Simulation summary

Formula; Symmetry; Case; Theory; Remark; Result
rhombohedral potassium hexafluorophosphate (KPF₆); R3̄; (112̄0) slab, d_slab = 11.0 Å; GAM; -; computed lowest direct band-gap energy E_dir 7.476 eV
(100) tetragonal CsAgCl₂ surface; P4/nmm; d_slab = 9.9 Å; PBEsol; -; ionization energy 5.4 eV
(010) monoclinic Ti₄CN₃ surface; P2/c; d_slab = 12.0 Å; HSEsol; doubtful: it includes the strain energy of another functional's geometry; surface formation energy 3.1 J/m2
trigonal Sr₃Cu₂Fe₂As₄; P3̄m1; -; HSE06; -; "DOS near EF (about ±0.4 eV) 0.155 states/eV per atom; spin polarization near EF -40.83 %; highest spin moment of any atom 3.534 Bohr magnetons"
orthorhombic Y₄RhNi₃; Pmm2; Pt replacing Ni (site 1 of 3), 1 in every 12 substituted; r2SCAN; -; "unit cell dimension a 3.839 angstrom; cell length b 4.087 angstrom; unit-cell parameter c 10.47 angstrom; mean distance between the dopant and its 2 nearest neighbours 2.627 angstrom; atomic volume change ΔΩ/Ω0 0.686 %"
(001) monoclinic CaLaCuTe₃ surface; P2₁/m; d_slab = 9.6 Å; HSEsol; -; conduction band minimum below the vacuum level 3.7 eV
orthorhombic samarium orthoferrite (SmFeO₃); Pnma; (100) slab, d_slab = 10.6 Å; SevenNet-0 (machine-learned potential); -; surface formation energy 1.0 J/m2
Hf2Zr2TiN5; I4mm; -; PET-OMat-S (machine-learned potential); -; "C44 107.1 GPa; isotropic Poisson ratio (VRH) 0.268; aggregate compressional wave velocity VP 6.709 km s⁻¹; vt (polycrystal) 3.777 km s⁻¹; θD from elastic constants 554.0 K"
(100) CaBe2Ge2-type SrPd₂Sb₂ surface; -; d_slab = 6.9 Å; r2SCAN; -; "mean nearest-neighbour (NN) spacing 2.780 angstrom; vertical distance between the film's topmost and bottommost nuclei 5.179 angstrom; minimum distance between any two atoms 2.579 angstrom"
monoclinic In₄Ga₂Te₃Se₃; Cm; Sb replacing Te (next to 2 Ga and 1 In), 1 in every 9 substituted; r²SCAN+D4; -; "computed maximum gap around the Fermi energy 0.480 eV; computed E_LUMO − E_HOMO 0.000 eV"
LaPtGeSi; P21/m; Pb substituting for Ge, 1 in 8; HSE06; -; DOS near EF (about ±0.4 eV) 0.298 states/eV per atom
hexagonal aluminum diboride (AlB₂); P6/mmm; (112̄0) slab, d_slab = 7.5 Å; r2SCAN; -; surface formation energy 2.2 J/m2